Calculated properties

hexagonal SrPtZn (No. 194) by r²SCAN → calculated band gap 0.00 eV